{"compound": "Cs5AuO2S", "space_group": "P4/mmm", "method": "r2SCAN meta-GGA", "median of the optical transition energies [eV]": 6.686}
{"compound": "BaSrZn2Cl8", "space_group": "I-4", "method": "r2SCAN meta-GGA", "median of the optical transition energies [eV]": 9.976}